With r2SCAN meta-GGA, we obtain for Cu<sub>10</sub>ScY [Pmmm] a plasma frequency ω<sub>p</sub> of 5.51 eV, an rms band velocity at the Fermi level of 5.91 ×10⁵ m/s, a product of resistivity and mean free path of 10.4 ×10⁻¹⁶ Ω m², a minimum unscreened plasma frequency of 4.26 eV, an ω<sub>p</sub>,max of 7.34 eV and a product of bulk resistivity and mean free path (ρ<sub>0λ</sub>) along the optimal axis of 6.38 ×10⁻¹⁶ Ω m².
With r2SCAN meta-GGA, we obtain for Ag<sub>3</sub>Au<sub>12</sub>In [P-6m2] a plasma frequency ω<sub>p</sub> of 6.72 eV, an rms band velocity at the Fermi level of 10.3 ×10⁵ m/s, a product of resistivity and mean free path of 11.8 ×10⁻¹⁶ Ω m², a minimum unscreened plasma frequency of 6.72 eV, an ω<sub>p</sub>,max of 6.73 eV and a product of bulk resistivity and mean free path (ρ<sub>0λ</sub>) along the optimal axis of 11.5 ×10⁻¹⁶ Ω m².
Calculations on Ge<sub>3</sub>N<sub>3</sub>Nb<sub>2</sub>Ti<sub>4</sub> [C2/c] with r2SCAN meta-GGA yield a plasma frequency ω<sub>p</sub> of 3.98 eV, an rms band velocity at the Fermi level of 4.11 ×10⁵ m/s, a product of resistivity and mean free path of 14.4 ×10⁻¹⁶ Ω m², a minimum unscreened plasma frequency of 2.74 eV, an ω<sub>p</sub>,max of 4.51 eV and a product of bulk resistivity and mean free path (ρ<sub>0λ</sub>) along the optimal axis of 11.6 ×10⁻¹⁶ Ω m².
Calculations on Ta<sub>6</sub>VW [Cmmm] with r2SCAN meta-GGA yield a plasma frequency ω<sub>p</sub> of 4.26 eV, an rms band velocity at the Fermi level of 3.50 ×10⁵ m/s, a product of resistivity and mean free path of 10.6 ×10⁻¹⁶ Ω m², a minimum unscreened plasma frequency of 4.01 eV, an ω<sub>p</sub>,max of 4.45 eV and a product of bulk resistivity and mean free path (ρ<sub>0λ</sub>) along the optimal axis of 9.88 ×10⁻¹⁶ Ω m².
With r²SCAN+rVV10, we obtain for AgEuSb [P6<sub>3</sub>/mmc] a plasma frequency ω<sub>p</sub> of 1.53 eV, an rms band velocity at the Fermi level of 3.99 ×10⁵ m/s, a product of resistivity and mean free path of 91.7 ×10⁻¹⁶ Ω m², a minimum unscreened plasma frequency of 0.96 eV, an ω<sub>p</sub>,max of 1.74 eV and a product of bulk resistivity and mean free path (ρ<sub>0λ</sub>) along the optimal axis of 75.0 ×10⁻¹⁶ Ω m².
With r2SCAN meta-GGA, we obtain for RhSiZr [P-62m] a plasma frequency ω<sub>p</sub> of 2.72 eV, an rms band velocity at the Fermi level of 2.57 ×10⁵ m/s, a product of resistivity and mean free path of 18.6 ×10⁻¹⁶ Ω m², a minimum unscreened plasma frequency of 2.29 eV, an ω<sub>p</sub>,max of 3.43 eV and a product of bulk resistivity and mean free path (ρ<sub>0λ</sub>) along the optimal axis of 13.0 ×10⁻¹⁶ Ω m².
Calculations on AlCaLa [P6<sub>3</sub>/mmc] with r2SCAN meta-GGA yield a plasma frequency ω<sub>p</sub> of 0.93 eV, an rms band velocity at the Fermi level of 2.58 ×10⁵ m/s, a product of resistivity and mean free path of 162 ×10⁻¹⁶ Ω m², a minimum unscreened plasma frequency of 0.67 eV, an ω<sub>p</sub>,max of 1.29 eV and a product of bulk resistivity and mean free path (ρ<sub>0λ</sub>) along the optimal axis of 88.2 ×10⁻¹⁶ Ω m².
With r2SCAN meta-GGA, we obtain for In<sub>3</sub>Nb<sub>12</sub>Pd [Pmmm] a plasma frequency ω<sub>p</sub> of 2.60 eV, an rms band velocity at the Fermi level of 1.89 ×10⁵ m/s, a product of resistivity and mean free path of 15.5 ×10⁻¹⁶ Ω m², a minimum unscreened plasma frequency of 1.98 eV, an ω<sub>p</sub>,max of 3.05 eV and a product of bulk resistivity and mean free path (ρ<sub>0λ</sub>) along the optimal axis of 11.6 ×10⁻¹⁶ Ω m².
With r2SCAN meta-GGA, we obtain for Ge<sub>3</sub>Rh<sub>2</sub>RuSc<sub>3</sub> [Amm2] a plasma frequency ω<sub>p</sub> of 4.39 eV, an rms band velocity at the Fermi level of 5.77 ×10⁵ m/s, a product of resistivity and mean free path of 15.3 ×10⁻¹⁶ Ω m², a minimum unscreened plasma frequency of 1.50 eV, an ω<sub>p</sub>,max of 7.27 eV and a product of bulk resistivity and mean free path (ρ<sub>0λ</sub>) along the optimal axis of 5.78 ×10⁻¹⁶ Ω m².
Calculations on Ba4SnP [P4/mmm] with r2SCAN meta-GGA yield a plasma frequency ω<sub>p</sub> of 1.54 eV, an rms band velocity at the Fermi level of 3.83 ×10⁵ m/s, a product of resistivity and mean free path of 86.6 ×10⁻¹⁶ Ω m², a minimum unscreened plasma frequency of 1.42 eV, an ω<sub>p</sub>,max of 1.76 eV and a product of bulk resistivity and mean free path (ρ<sub>0λ</sub>) along the optimal axis of 72.2 ×10⁻¹⁶ Ω m².
Calculations on Co<sub>2</sub>Ge<sub>4</sub>Y [Pnma] with r2SCAN meta-GGA yield a plasma frequency ω<sub>p</sub> of 2.80 eV, an rms band velocity at the Fermi level of 3.96 ×10⁵ m/s, a product of resistivity and mean free path of 26.4 ×10⁻¹⁶ Ω m², a minimum unscreened plasma frequency of 1.28 eV, an ω<sub>p</sub>,max of 4.13 eV and a product of bulk resistivity and mean free path (ρ<sub>0λ</sub>) along the optimal axis of 12.7 ×10⁻¹⁶ Ω m².
With r2SCAN meta-GGA, we obtain for Mg<sub>2</sub>MnPt<sub>3</sub> [Cmmm] a plasma frequency ω<sub>p</sub> of 4.68 eV, an rms band velocity at the Fermi level of 7.66 ×10⁵ m/s, a product of resistivity and mean free path of 18.0 ×10⁻¹⁶ Ω m², a minimum unscreened plasma frequency of 3.83 eV, an ω<sub>p</sub>,max of 5.74 eV and a product of bulk resistivity and mean free path (ρ<sub>0λ</sub>) along the optimal axis of 12.6 ×10⁻¹⁶ Ω m².